Calculations on interstitial O at the interface between SiO<sub>2</sub> and Si<sub>0.75</sub>Ge<sub>0.25</sub>(001) strained to the Si lattice (1.9 Å from interface 1 on the a-SiO<sub>2</sub> side, q = +1: 1 Ge + 2 Si neighbours, q = -2: 2 Si neighbours) with TASK (remark: one site in one model; not converged with the cell's size; the same calculation in HSE06 missed its lab check) yield an effective correlation energy U (charge -1) of -0.83 eV.